Within HSE06 ΔSCF on r2SCAN+rVV10 geometries, a C atom (bonded to 3 H and Al, and to Hf of the surface) of intact adsorbed AlMe2(OiPr) on hydroxylated monoclinic HfO2 (-111) facet with 2.3 terminal OH and 2.3 μ-OH groups per nm² (coverage 0.76 per nm²) (remark: not checked against measurements) is found to have a C 1s core-level shift with respect to C bound to 3 H and Al in gaseous dimethylaluminum isopropoxide of -1.50 eV. the antipolar Pbca phase of Hf0.5Zr0.5O2 with 6.25% cation-site La and 3.12% anion-site F substitution (stress-free, one quasi-random Hf15Zr15La2O62F2 cell) was studied in r2SCAN+rVV10, where its Bader charge of La (average) equals 2.16 e, its Bader charge of Hf (average) equals 2.73 e, its Bader charge of Zr (average) equals 2.69 e, its Bader charge of O (average) equals -1.35 e and its Bader charge of F (average) equals -0.81 e. Within HSE06 on r2SCAN geometries, an O atom (bonded to 1 In, 1 Ga and 2 Zn at 1.87 to 2.15 Å) in amorphous InGaZnO4 (defect-free, quenched sample 3) (remark: such values missed their lab check; a learned potential made the glass) is found to have a ¹⁷O quadrupole coupling C_Q (eQV_zz/h) of -1.66 MHz. the gas-phase dissociative ionization e⁻ + MoCl2(NMe2) → MoCl2 + NMe2⁺ + 2 e⁻ was studied in ωB97M-V//ωB97X-D3(BJ) (remark: not checked against measurements; a ground state's spin is unsure; the ion is taken intact, though it has a lower isomer), where its thermodynamic threshold energy at 0 K equals 12.14 eV. Within a collision-limit estimate on r2SCAN-D4//PBE0-D3(BJ), the gas-phase reaction MoCl5(NMe3) → MoCl5 + NMe3 (remark: not checked against measurements) is found to have a log10 of the upper limit to the high-pressure-limit rate constant (s⁻¹) at 200 °C of 9.6, a log10 of the upper limit to the high-pressure-limit rate constant (s⁻¹) at 300 °C of 11.2 and a log10 of the upper limit to the high-pressure-limit rate constant (s⁻¹) at 400 °C of 12.2. The band of the rock of CH3 bonded to N (the 4th highest in wavenumber of 4 such; one mode per cell) at the reacting site after the step N-H* + SiMe3(NMe2) → N-SiMe2(NMe2)* + CH4 on β-Si3N4(0001) with 6.0 NH2 and 6.0 NH per nm² (1.5 nm² cell) was studied in r2SCAN+rVV10 (remark: such values missed their lab check in r2SCAN+rVV10; the product may have lower forms), where its harmonic frequency ω equals 1078 cm-1 and its ν̃_harm with H replaced by ²H equals 834 cm-1. Within PBE0-D3(BJ)//ωB97X-D3(BJ), the gas-phase dissociative ionization e⁻ + PHMe2 → PHMe + CH3⁺ + 2 e⁻ (remark: not checked against measurements) is found to have a thermodynamic threshold energy at 0 K of 12.98 eV. Tetrakis(dimethylamido)hafnium adsorbed on a full inhibitor layer of trimethoxy(propyl)silane (bound by Si(nPr)(OMe)3 → SiC5H13O2* + CH3O*; 1.3 per nm²), less one molecule per cell, on clean C54-TiSi2(001) surface (1.57 nm² cell) was studied in transition-state theory on rev-vdW-DF2//r2SCAN+rVV10 (remark: not checked against measurements; the slab has a lower form; with estimated vibrations), where its activation energy for molecular desorption from the Arrhenius equation at 250 °C equals 3.13 eV, its lg(k_des/s⁻¹), molecular desorption, T = 150 °C equals -13.2, its lg(k_des/s⁻¹), molecular desorption, T = 250 °C equals -6.1 and its lg(k_des/s⁻¹), molecular desorption, T = 350 °C equals -1.2.